Computed values

compound & symmetry & theory & quasi-particle gap from single-shot GW [eV] \\
\hline
NbSnSrNaO6 & P2_1, monoclinic & G₀W₀@r²SCAN & 5.53 \\